First-principles data

Task: estimate the GW (G0W0@r2SCAN) result for Na2B2O4(OH)4·6H2O (space group P-1).
Answer: computed E_gap 8.52 eV

Task: estimate the r²SCAN result for CeAgSn (space group P6₃mc, No. 186).
Answer: Ce 5d orbital occupancy per atom 2.1, cerium 5d band centre (filled states only, Fermi level at zero) -2.31 eV, Ce 4f orbital occupancy per atom 1.2, cerium 4f band centre (filled states only, Fermi level at zero) -0.60 eV, Ag 4d orbital occupancy per atom 9.7 and silver 4d band centre (filled states only, Fermi level at zero) -5.20 eV